First-principles data

Formula, System, Functional, Remark, Result
single gas-phase pair of neutral Kr and Ru atoms, "spin-polarized (unrestricted), lowest state found", scalar-relativistic ωB97M-V, unlike r2SCAN's, difference between the numbers of majority- and minority-spin electrons at 0.3 Å 2; difference between the numbers of majority- and minority-spin electrons at 0.4 Å 0.00; difference between the numbers of majority- and minority-spin electrons at 2.4 Å 2
amorphous HfO2 with 6.7 OH per nm², "GeH4 adsorbed, 1.19 nm² cell", transition-state theory on optB88-vdW//r2SCAN+rVV10, not checked against measurements; one patch of a glass that a learned potential made, Arrhenius activation energy for molecular desorption (250 °C) 0.33 eV; log10 of the molecular desorption rate constant in s⁻¹ at 150 °C 10.0; log10 of the molecular desorption rate constant in s⁻¹ at 250 °C 10.8; log10 of the molecular desorption rate constant in s⁻¹ at 350 °C 11.3; log10 of the molecular desorption rate constant in s⁻¹ at 450 °C 11.6
gas-phase reaction HfCp2Cl2 + cyclo[CH2SiH2CH2SiH2] → Hf(CH2SiH2CH2SiH2Cl)Cp2Cl, second reactant: a molecular model of a carbosilane ring of two Si; surface modeled: a low-k organosilicate, transition-state theory with Eckart tunneling on ωB97M-V//ωB97X-D3(BJ), "not checked against measurements; another of the model's groups binds in the highest saddle, which may lie too low", log10 of the per-collision reaction probability at 100 °C in the high-pressure limit -29.1; log10 of the per-collision reaction probability at 200 °C in the high-pressure limit -24.3; log10 of the per-collision reaction probability at 300 °C in the high-pressure limit -21.2; log10 of the per-collision reaction probability at 400 °C in the high-pressure limit -19.1
CH3-terminated amorphous SiO2 (4.1 Si-CH3 nm⁻²), "F atom (bonded to Si of the surface) of reacted F2 (split into F (on Si) and CH3F (with CH3 from the slab, with no bond to the surface)), coverage 0.69 × 10¹⁴ cm⁻²", PBEsol ΔSCF on r2SCAN+rVV10 geometries, "not checked against measurements; one small patch, and a learned potential made the glass; other products may be lower", F 1s CLS vs. F-bonded F in gas-phase F2 -5.25 eV